Calculated properties

Crystal & Symmetry & System & Theory & Remark & Result \\
\hline
Rh-Cu-Al compound RhCuAl₂ & P6₃mc, no. 186 & - & HSE12s & - & N(E) within ~0.2 eV of EF 0.338 states/eV per atom \\
N1 P7 Sn4 & R3, no. 146 & - & PET-OMAD-S (machine-learned potential) & - & E_form 0.05 eV atom⁻¹ \\
Ge1 Mg4 S2 Te3 & Cm, no. 8 & - & GGA-PBEsol & doubtful & average high-frequency dielectric constant 14.76; long-wavelength refractive index n∞ averaged over polarisation directions 3.842 \\
BaLaCu2Sn2 & P-3m1 & - & MACE-MPA-0 (machine-learned potential) & - & bulk modulus B 44 GPa \\
Hf1 N2 O1 Zr1 & I4mm, no. 107 & - & SevenNet-0 (machine-learned potential) & - & bulk modulus B 132 GPa \\
radium strontium bromide RaSrBr₄ & R3̄m, no. 166 & +3% biaxial strain parallel to (0001), zero out-of-plane strain & r²SCAN & without LO-TO splitting & ω_max(Γ) 109 cm⁻¹ \\
sodium beryllium arsenide NaBeAs & P4/nmm, no. 129 & - & HSE06 & - & theoretical band gap 1.98 eV \\
Co-Pt-Cu compound CoPtCu & Imm2, no. 44 & - & EAM (force field) & - & bulk modulus B 186 GPa \\
Ba-Sr-Cu-Zn compound BaSrCuZn & R3m, no. 160 & - & r²SCAN & - & N(E) within ~0.2 eV of EF 0.832 states/eV per atom; directionally averaged bare plasma frequency 3.631 eV; basal-plane Drude plasma energy ħω_p 3.805 eV; Drude plasma energy ħω_p along the c axis 3.254 eV; bulk resistivity × MFP, directional mean 18.45 10⁻¹⁶ Ω m²; product of resistivity and electron mean free path in the ab plane 16.88 10⁻¹⁶ Ω m² \\
Ti-Ag-Al compound TiAg₄Al & Cmmm, no. 65 & - & GGA-PBEsol & - & θD from elastic constants 247.6 K \\
Pt3 S5 Se1 & P3m1, no. 156 & - & LDA & - & theoretical Eg (direct) 0.646 eV \\
zirconium vanadium carbide Zr₂VC₃ & P3̄m1, no. 164 & - & WC & - & average volume per atom 11.4 Å^3/atom \\
yttrium palladium arsenide YPdAs & F4̄3m, no. 216 & - & PET-OMAD-S+D3(BJ) (machine-learned potential) & - & polycrystalline longitudinal sound velocity 4.949 km/s; vt (polycrystal) 2.506 km/s; θD from elastic constants 307.7 K \\
Ti3ZnIn2 & P4/mmm & - & GGA-PBEsol & - & N(E) within ~0.4 eV of EF 0.939 states/eV per atom; highest Gamma-point phonon wavenumber of the calculated cell 269.1 cm⁻¹ \\
Cu2CdSnSeS3 & Cm & - & r²SCAN & - & highest Gamma-point phonon wavenumber of the calculated cell 334.1 cm⁻¹; energy relative to the composition-weighted average of Cu₂CdSnSe₄ and Cu₂CdSnS₄ in their I4̄2m forms 2.664 meV atom⁻¹ \\
alpha-PbO & P4/nmm & -0.8% uniaxial strain along [100] & r²SCAN+rVV10 & - & strain energy per atom 0.006 meV atom⁻¹; stress along the uniaxial loading direction (positive for tension) -0.004 GPa \\